Calculated properties

Within WC, a neutral Al-on-Cu antisite (next to 3 Ag and 9 Cu) in Ag3Cu2Al3 (space group P3m1) (32-atom cell) is found to have a mean density of states in a window of roughly ±0.4 eV centred on EF of 0.307 states/eV per atom.
A neutral Al vacancy (next to 8 Al, 2 Mo, 1 Ta and 1 Ti) in TiTaMo2Al8 (space group Imm2) (36-atom cell) was studied in DFT (PBEsol), where its mean density of states in a window of roughly ±0.4 eV centred on EF equals 0.585 states/eV per atom.
Within vdW-DF2, a neutral O interstitial defect in La₄P₂SbSe (space group P2/m) (periodic cell with 32 atoms) is found to have a mean density of states in a window of roughly ±0.4 eV centred on EF of 0.233 states/eV per atom.
Within r2SCAN+rVV10, a neutral Fe monovacancy (site 4 of 5) in AlFe₁₄Si (space group P4/mmm) (periodic cell with 32 atoms) is found to have a mean density of states in a window of roughly ±0.4 eV centred on EF of 0.590 states/eV per atom, a spin polarization near EF of -41.39 %, a total magnetic moment per cell of 69.18 Bohr magnetons and a largest local spin magnetic moment μ_spin of 2.878 Bohr magnetons.
Si substituting for C (6-fold site) in Al8C3N4 (space group R-3m) (1 in 9) was studied in r2SCAN meta-GGA, where its mean density of states in a window of roughly ±0.4 eV centred on EF equals 0.100 states/eV per atom.
Within BEEF-vdW, a C-on-O substitution (next to 2 Cu) in distrontium cuprate (space group Immm) (with 6.67% carbon) is found to have a mean density of states in a window of roughly ±0.4 eV centred on EF of 0.240 states/eV per atom.
Br substituting for Se in CsCo2Se2 (space group I4/mmm) (1 in 10) was studied in BEEF-vdW, where its mean density of states in a window of roughly ±0.4 eV centred on EF equals 0.828 states/eV per atom, its spin polarization near EF equals 12.81 %, its total magnetic moment per cell equals 10.6 Bohr magnetons and its largest local spin magnetic moment μ_spin equals 1.281 Bohr magnetons.
Within SOGGA11, a Pt-on-Ni substitution (site 1 of 2) in trilayer nickelate La438 (1/6 substitution) is found to have a mean density of states in a window of roughly ±0.4 eV centred on EF of 0.259 states/eV per atom, a total magnetic moment per cell of 2.831 Bohr magnetons and a largest local spin magnetic moment μ_spin of 0.809 Bohr magnetons.
Within r2SCAN+SOC, La₂Rh₄Sb₃Zr (space group P-4m2) is found to have a mean density of states in a window of roughly ±0.4 eV centred on EF of 0.692 states/eV per atom.
HfMn₂Pt₉ (space group P4/mmm) was studied in BEEF-vdW, where its mean density of states in a window of roughly ±0.4 eV centred on EF equals 0.684 states/eV per atom, its spin polarization near EF equals 22.61 % and its largest local spin magnetic moment μ_spin equals 3.840 Bohr magnetons.
Within HSE06 hybrid DFT, a neutral Sn monovacancy (site 3 of 3) in Ag₃CuLa₂Sn₄ (space group P-4m2) (periodic cell with 30 atoms) is found to have a mean density of states in a window of roughly ±0.4 eV centred on EF of 0.341 states/eV per atom.
S substituting for O in Ba2LaRhO6 (space group Fm-3m) (1 in 18) was studied in DFT (PBEsol), where its mean density of states in a window of roughly ±0.4 eV centred on EF equals 0.434 states/eV per atom, its spin polarization near EF equals -43.27 %, its total magnetic moment per cell equals 5.969 Bohr magnetons and its largest local spin magnetic moment μ_spin equals 0.969 Bohr magnetons.
Within DFT-LDA, a Fe-on-Rh substitution (next to 2 Cu, 6 Mg and 6 Rh) in CuMg₅Rh₆ (space group C2/m) (1/12 substitution) is found to have a mean density of states in a window of roughly ±0.4 eV centred on EF of 0.805 states/eV per atom, a spin polarization near EF of -12.42 %, a total magnetic moment per cell of 3.826 Bohr magnetons and a largest local spin magnetic moment μ_spin of 2.997 Bohr magnetons.
Within rVV10, Br substituting for Se (site 1 of 4) in HfSeTe (space group P3m1) (1 in 16) is found to have a mean density of states in a window of roughly ±0.4 eV centred on EF of 0.293 states/eV per atom.
Cd substituting for Cu (site 2 of 2) in Zr2PdNiCu2In2 (space group P-4m2) (1 in 8) was studied in HISS, where its mean density of states in a window of roughly ±0.4 eV centred on EF equals 0.246 states/eV per atom.
Within SCAN+rVV10, a neutral Ge interstitial in Sc4InGeC2 (space group P-6m2) (32-atom cell) is found to have a mean density of states in a window of roughly ±0.4 eV centred on EF of 0.320 states/eV per atom.
A neutral Al vacancy (site 3 of 3) in Mg5Al9 (space group R-3m) (56-atom cell) was studied in LAK, where its mean density of states in a window of roughly ±0.4 eV centred on EF equals 0.381 states/eV per atom.
A Pb-on-Bi substitution in As₂BiSc₄ (space group P2₁/m) (1/4 substitution) was studied in r2SCAN+SOC, where its mean density of states in a window of roughly ±0.4 eV centred on EF equals 0.585 states/eV per atom.
Ag₅Al (space group C2/m) was studied in WC, where its mean density of states in a window of roughly ±0.4 eV centred on EF equals 0.267 states/eV per atom.
Within r2SCAN meta-GGA, BaFeP (space group P4/nmm) is found to have a mean density of states in a window of roughly ±0.4 eV centred on EF of 0.747 states/eV per atom.
Te substituting for S (site 6 of 7) in Nb2W2S7Se (space group P1) (1 in 28) was studied in HSEsol, where its mean density of states in a window of roughly ±0.4 eV centred on EF equals 0.339 states/eV per atom.
A Bi-on-Te substitution in HfSTe (space group P-3m1) (1/8 substitution) was studied in r2SCAN meta-GGA, where its mean density of states in a window of roughly ±0.4 eV centred on EF equals 0.287 states/eV per atom.
A Pt-on-Al substitution (site 4 of 5) in titanium trialuminide (space group I4/mmm) (with 8.33% platinum) was studied in mBEEF, where its mean density of states in a window of roughly ±0.4 eV centred on EF equals 0.501 states/eV per atom.
Au₅Hf (space group C2/m) was studied in DFT (PBEsol), where its mean density of states in a window of roughly ±0.4 eV centred on EF equals 0.430 states/eV per atom.
A neutral N interstitial defect in MgPd₂Zn (space group I4/mmm) (periodic cell with 32 atoms) was studied in HSEsol, where its mean density of states in a window of roughly ±0.4 eV centred on EF equals 0.195 states/eV per atom.
Within r2SCAN+SOC, B₂Mo₅P (space group I4/mcm) is found to have a mean density of states in a window of roughly ±0.4 eV centred on EF of 0.620 states/eV per atom.
Al₉CoNi₅ (space group R3) was studied in rMS-RPBEl, where its mean density of states in a window of roughly ±0.4 eV centred on EF equals 0.340 states/eV per atom.
Within r2SCAN+rVV10, a Pt-on-Pd substitution in AuIn₂Pd (space group P4/mmm) (1/8 substitution) is found to have a mean density of states in a window of roughly ±0.4 eV centred on EF of 0.252 states/eV per atom.
Within DFT-LDA, a neutral Zr monovacancy (13-fold site) in Te₂Zr₃ (space group I4/mmm) (periodic cell with 25 atoms) is found to have a mean density of states in a window of roughly ±0.4 eV centred on EF of 0.820 states/eV per atom.
Within BEEF-vdW, Y4Lu4C3N (space group C2/m) is found to have a mean density of states in a window of roughly ±0.4 eV centred on EF of 0.707 states/eV per atom.
An Au-on-Co substitution in CoFe₃Nb₂ (space group R-3m) (1/4 substitution) was studied in DFT-LDA, where its mean density of states in a window of roughly ±0.4 eV centred on EF equals 1.518 states/eV per atom, its spin polarization near EF equals -3.95 %, its total magnetic moment per cell equals 13.19 Bohr magnetons and its largest local spin magnetic moment μ_spin equals 1.224 Bohr magnetons.
An O-on-F substitution in FNPd (space group P-1) (1/12 substitution) was studied in HSE06 hybrid DFT, where its mean density of states in a window of roughly ±0.4 eV centred on EF equals 0.144 states/eV per atom.